DFT results

[transition-state theory with Eckart tunneling on ωB97M-V//ωB97X-D3(BJ)] gas-phase reaction Si(CH3)3(OCH3) + B(OH)(OSiH3)2 → Si(CH3)3(OB(OSiH3)2) + CH3OH, second reactant: a molecular model of boron's hydroxyl; surface modeled: silica (remark: not checked against measurements): log10 of the high-pressure-limit rate constant (cm³ molecule⁻¹ s⁻¹) at 100 °C = -31.4, log10 of the high-pressure-limit rate constant (cm³ molecule⁻¹ s⁻¹) at 200 °C = -28.3, log10 of the high-pressure-limit rate constant (cm³ molecule⁻¹ s⁻¹) at 300 °C = -26.2, log10 of the high-pressure-limit rate constant (cm³ molecule⁻¹ s⁻¹) at 400 °C = -24.7
[transition-state theory with Eckart tunneling on r2SCAN-D4//ωB97X-D3(BJ)] TiF3 + SiH3F abstraction channel of the gas-phase TiF4 + SiH3 reaction (remark: not checked against measurements): log10 of the high-pressure-limit rate constant (cm³ molecule⁻¹ s⁻¹) at 100 °C = -15.8, log10 of the high-pressure-limit rate constant (cm³ molecule⁻¹ s⁻¹) at 200 °C = -15.0, log10 of the high-pressure-limit rate constant (cm³ molecule⁻¹ s⁻¹) at 300 °C = -14.5, log10 of the high-pressure-limit rate constant (cm³ molecule⁻¹ s⁻¹) at 400 °C = -14.1
[transition-state theory with Eckart tunneling on ωB97M-V//ωB97X-D3(BJ)] gas-phase addition of H2O to OsO4 to form OsO3(OH)2 (remark: not checked against measurements; may be far slower at low pressure): log10 of the high-pressure-limit rate constant (cm³ molecule⁻¹ s⁻¹) at 100 °C = -28.8, log10 of the high-pressure-limit rate constant (cm³ molecule⁻¹ s⁻¹) at 200 °C = -25.4, log10 of the high-pressure-limit rate constant (cm³ molecule⁻¹ s⁻¹) at 300 °C = -23.2, log10 of the high-pressure-limit rate constant (cm³ molecule⁻¹ s⁻¹) at 400 °C = -21.6
[transition-state theory with Eckart tunneling on CCSD(T)//ωB97X-D3(BJ)] gas-phase silyl group transfer between Al(CH3)2Cl and SiH2Cl2 producing Al(SiHCl2)(CH3)2 and HCl (remark: not checked against measurements): log10 of the high-pressure-limit rate constant (cm³ molecule⁻¹ s⁻¹) at 100 °C = -39.2, log10 of the high-pressure-limit rate constant (cm³ molecule⁻¹ s⁻¹) at 200 °C = -34.0, log10 of the high-pressure-limit rate constant (cm³ molecule⁻¹ s⁻¹) at 300 °C = -30.5, log10 of the high-pressure-limit rate constant (cm³ molecule⁻¹ s⁻¹) at 400 °C = -28.1
[transition-state theory with Eckart tunneling on PW6B95-D3(BJ)//ωB97X-D3(BJ)] the gas-phase insertion WOF4 + SiCl2 → WO(SiCl2F)F3 (remark: the same calculation in ωB97M-V missed its lab check on rates; overstated, as the saddle lies below the reactants; may be far slower at low pressure): log10 of the high-pressure-limit rate constant (cm³ molecule⁻¹ s⁻¹) at 100 °C = -12.8, log10 of the high-pressure-limit rate constant (cm³ molecule⁻¹ s⁻¹) at 200 °C = -13.2, log10 of the high-pressure-limit rate constant (cm³ molecule⁻¹ s⁻¹) at 300 °C = -13.4, log10 of the high-pressure-limit rate constant (cm³ molecule⁻¹ s⁻¹) at 400 °C = -13.6
[transition-state theory with Eckart tunneling on r2SCAN-D4//ωB97X-D3(BJ)] the gas-phase abstraction Ru(chd)(CO)3 + NH2 → Ru(cyclo[CH2CHCHCHCHCH])(CO)3 + NH3, chd: 1,3-cyclohexadiene (remark: not checked against measurements): log10 of the high-pressure-limit rate constant (cm³ molecule⁻¹ s⁻¹) at 100 °C = -12.1, log10 of the high-pressure-limit rate constant (cm³ molecule⁻¹ s⁻¹) at 200 °C = -12.3, log10 of the high-pressure-limit rate constant (cm³ molecule⁻¹ s⁻¹) at 300 °C = -12.3, log10 of the high-pressure-limit rate constant (cm³ molecule⁻¹ s⁻¹) at 400 °C = -12.4
[transition-state theory with Eckart tunneling on CCSD(T)//ωB97X-D3(BJ)] gas-phase oxidative addition of H2 to Pt(CH2CHCH2)2 to form PtH2(CH2CHCH2)2 (remark: the same calculation in ωB97M-V missed its lab check on rates; may be far slower at low pressure; its basis overbinds saddles with such heavy atoms, so the barrier is probably too low): log10 of the high-pressure-limit rate constant (cm³ molecule⁻¹ s⁻¹) at 100 °C = -22.1, log10 of the high-pressure-limit rate constant (cm³ molecule⁻¹ s⁻¹) at 200 °C = -19.9, log10 of the high-pressure-limit rate constant (cm³ molecule⁻¹ s⁻¹) at 300 °C = -18.5, log10 of the high-pressure-limit rate constant (cm³ molecule⁻¹ s⁻¹) at 400 °C = -17.5
[transition-state theory with Eckart tunneling on PBE0-D3(BJ)//ωB97X-D3(BJ)] metathesis reaction WF6 + AlH3 → WHF5 + AlH2F in the gas phase (remark: not checked against measurements; overstated, as the saddle lies below the reactants; the pair may be trapped as a complex): log10 of the high-pressure-limit rate constant (cm³ molecule⁻¹ s⁻¹) at 100 °C = -13.0, log10 of the high-pressure-limit rate constant (cm³ molecule⁻¹ s⁻¹) at 200 °C = -12.9, log10 of the high-pressure-limit rate constant (cm³ molecule⁻¹ s⁻¹) at 300 °C = -12.7, log10 of the high-pressure-limit rate constant (cm³ molecule⁻¹ s⁻¹) at 400 °C = -12.6